Calculated properties

crystal, case, functional, remark, Hf 4f BE shift vs. pristine crystal [eV], initial-state contribution to the Hf 4f core-level shift relative to the perfect crystal [eV], final-state relaxation contribution to the Hf 4f BE shift from the perfect-lattice value [eV]
baddeleyite-type HfO2, "N_{O}-v_{O} associate, charge +3, on the O site with 3 Hf at 2.04 to 2.14 Å, atom: Hf with 5 O at 2.06 to 2.16 Å and 1 N at 2.15 Å, 2.2 Å from the defect", r²SCAN ΔSCF, "such values missed their lab check, which had only other elements; the frozen core may make Hf's shifts 10 to 20% too large", 0.47, 0.57, -0.10